With HSE, we obtain for SrMn2V2O8 (I41cd) a computed band gap of 3.42 eV.
Calculations on K₂GeO₃ (Cmc2₁, orthorhombic) with r²SCAN yield a computed band gap of 3.79 eV.
With r2SCAN+rVV10, we obtain for PuIn₂RbBr₆ (P1, triclinic) a computed band gap of 1.10 eV.
With r2SCAN+rVV10, we obtain for AcPb₂NaS₄ (I4/mmm, tetragonal) a computed band gap of 1.12 eV.
With r²SCAN, we obtain for ZnAgCa₂N (P2₁/m, monoclinic) a computed band gap of 0.00 eV.
With HSE, we obtain for C15H17NO5S2 (P21) a computed band gap of 3.20 eV.
Calculations on Na₂AlCO₇P (P2₁/m, monoclinic) with HSE yield a computed band gap of 7.11 eV.
Calculations on CrAu4Zn3 (R-3m) with r²SCAN yield a computed band gap of 0.00 eV.
With HSE, we obtain for PtY₂BaO₅ (P4/mbm, tetragonal) a computed band gap of 4.06 eV.
Calculations on Na4Fe2(PO4)3 (R-3c) with HSE yield a computed band gap of 0.41 eV.
Calculations on VIrPdO₆ (P-31c, trigonal) with r²SCAN yield a computed band gap of 0.20 eV.
With r2SCAN+rVV10, we obtain for C₅H₆BrNO₄S (P2₁/c, monoclinic) a computed band gap of 3.15 eV.
Calculations on Ca₂Si (P6₃/mmc, hexagonal) with HSE yield a computed band gap of 0.00 eV. As measured, Ca2Si (Pnma) has a band gap of 0.9 eV (298 K).
With HSE, we obtain for MnMgY₂O₆ (C2/m, monoclinic) a computed band gap of 4.22 eV.
With HSE, we obtain for Rb2NbCl4F2 (C2/m) a computed band gap of 2.57 eV.
With HSE, we obtain for RbPaTe2Cl (P21/m) a computed band gap of 2.25 eV.